We ran HSE06 on a B–vacancy defect pair (B$_{C}$–V$_{C}$) in 4H-silicon carbide (lowest-energy structure taken separately for each charge) (remark: not checked against measurements) and found that its V$_{rel}$ (q = 0) is 3.2 Å3, its formation energy sensitivity to equibiaxial tensile strain in the (001) plane for the defect with charge 0, ∂E$_{form}$/∂ε is -49 meV/%, its minimum ∂E$_{form}$/∂ε over orientations, uniaxial tension along [100] with lateral relaxation, charge state 0 is -62 meV/% and its dE_f/dε for uniaxial stress ∥ [100] (ε > 0 in tension, q = 0, max. over orientations) is 57 meV/%.